DFT results

Compound	Symmetry	Case	experiment	Functional	Remark	Result
calcium ferrite-type CaAl2O4	Pnma	-	CaAl2O4 (amorphous): formation enthalpy -545 kcal/mol, or -3.38 eV/atom (298 K, glass)	r2SCAN+D3(BJ)	-	formation energy per atom -3.36 eV/atom
Po3Se4S2	P1	-	-	optB86b-vdW	-	orientationally averaged effective hole mass (harmonic average) 0.235 mₑ
ZrAuCl<sub>6</sub>	P-1, #2	-	-	HSE06+D3(BJ)	-	formation energy per atom -1.26 eV/atom
ordered NbAs<sub>0.25</sub>P<sub>0.75</sub>	C2, #5	(001) biaxial strain, ε = -0.75%	-	DFT-r2SCAN	-	DOS within ~0.2 eV of E<sub>F</sub> 0.101 states/eV per atom; E<sub>strained</sub> − E<sub>unstrained</sub> 2.470 meV atom⁻¹; mean in-plane stress (negative in compression) -3.318 GPa
BaCa<sub>2</sub>S<sub>3</sub>	Immm, #71	-	-	DFT-PBEsol	without LO-TO splitting	ω<sub>max</sub>(Γ) 309 1/cm
MgAg<sub>2</sub>Al<sub>2</sub>	C2/m, #12	-	-	PET-OMat-S (machine-learned potential)	without LO-TO splitting	ω<sub>max</sub>(Γ) 338 1/cm
CsRb5C2O6F2	Pm	-	-	DFT-PBEsol	-	formation energy per atom -2.00 eV/atom
BaZn<sub>2</sub>Al<sub>2</sub>	P4/mmm, #123	-	-	DFT-PBEsol	-	DOS within ~0.2 eV of E<sub>F</sub> 0.426 states/eV per atom; Voigt–Reuss–Hill shear modulus 40.99 GPa; Young's modulus (Voigt–Reuss–Hill average) 98.95 GPa; single-crystal elastic constant C11 108.8 GPa; single-crystal elastic constant C12 16.48 GPa; single-crystal elastic constant C13 40.16 GPa
LiLuPtSn	F-43m, #216	-	-	DFT-HSE06	-	computed lowest direct band-gap energy E<sub>dir</sub> 1.626 eV
BaAg<sub>5</sub>	P6/mmm, #191	-	-	DFT (LDA)	-	DOS within ~0.2 eV of E<sub>F</sub> 0.479 states/eV per atom
MgYAu<sub>2</sub>Cd<sub>2</sub>	P-3m1, #164	-	-	DFT-PBEsol	-	volume per atom 20.6 Å^3/atom
Mo<sub>2</sub>Cu<sub>3</sub>Ag<sub>3</sub>	Amm2, #38	-	-	DFT-r2SCAN	-	formation energy per atom 0.64 eV/atom
NaZnCdAlSe3S	P1	-	-	MACE-MPA-0 (machine-learned potential)	-	Voigt–Reuss–Hill shear modulus 13.92 GPa; Young's modulus (Voigt–Reuss–Hill average) 37.46 GPa; maximum zone-centre phonon frequency ω<sub>max</sub> of the modelled cell 390.8 1/cm; enthalpy of mixing ΔH<sub>mix</sub> from the Cm end members NaCd<sub>2</sub>AlSe<sub>3</sub>S and NaZn<sub>2</sub>AlSe<sub>3</sub>S -2.420 meV atom⁻¹; Voigt-Reuss-Hill Poisson ratio ν<sub>VRH</sub> 0.346; polycrystalline P-wave velocity 3.856 km s⁻¹
Sc2AlGaW2O12	P-3	-	-	DFT-PBEsol	-	average ε<sub>∞</sub> 5.562; direction-averaged n(0) 2.358; birefringence (n<sub>e</sub> − n<sub>o</sub>) -0.228
Rh<sub>3</sub>CoGa<sub>2</sub>	P-3m1, #164	-	-	DFT-r2SCAN	without LO-TO splitting	ω<sub>max</sub>(Γ) 235 1/cm
Zn4STe3	P3m1	-	-	PET-OMat-S (machine-learned potential)	-	single-crystal elastic constant C44 18.44 GPa; Voigt-Reuss-Hill Poisson ratio ν<sub>VRH</sub> 0.294; polycrystalline P-wave velocity 3.801 km s⁻¹; polycrystalline shear wave velocity 2.052 km s⁻¹; Debye temperature (elastic) 226.8 K
K2YO6I	Fm-3m	+2% biaxial strain in the (001) plane	-	DD-PBE0	-	computed lowest direct band-gap energy E<sub>dir</sub> 5.383 eV
ordered Mg<sub>0.2</sub>Zn<sub>0.8</sub>O	I4/mmm, #139	-	-	DFT-PBEsol	without LO-TO splitting	ω<sub>max</sub>(Γ) 550 1/cm
Nb<sub>2</sub>Pb	I4/mmm, #139	-	-	DFT-r2SCAN	without LO-TO splitting	ω<sub>max</sub>(Γ) 206 1/cm
IrNi<sub>5</sub>	Cmmm, #65	-2.25% biaxial strain parallel to (010), zero out-of-plane strain	-	DFT-PBEsol	-	DOS within ~0.2 eV of E<sub>F</sub> 1.758 states/eV per atom; spin polarisation in the vicinity of the Fermi level -19.90 %; maximum site-projected spin moment 0.443 μ_B; E<sub>strained</sub> − E<sub>unstrained</sub> 19.99 meV atom⁻¹; mean in-plane stress (negative in compression) -13.45 GPa
CuZnGe	F-43m, #216	-	-	vdW-DF3-opt1	-	DOS within ~0.2 eV of E<sub>F</sub> 0.309 states/eV per atom; Fermi velocity averaged over the Fermi surface 10.92 10⁵ m/s
ordered Sn<sub>0.5</sub>Ge<sub>0.2</sub>Si<sub>0.3</sub>	Imm2, #44	(100) biaxial strain, ε = -0.8%	-	HISS	doubtful	computed lowest direct band-gap energy E<sub>dir</sub> 0.256 eV
CoSnCl<sub>5</sub>F	P1, #1	at 2 gigapascals	-	HISS	-	volume per atom 20.5 Å^3/atom
Sc2InC	R-3m	-	-	DFT-r2SCAN	-	volumetric mass density 4.857 g cm⁻³; average nearest-neighbor distance ⟨d<sub>NN</sub>⟩ 2.524 Å; a-axis lattice constant 3.345 Å; cell length c 22.95 Å; average C-site bond length (6 nearest neighbors) 2.286 Å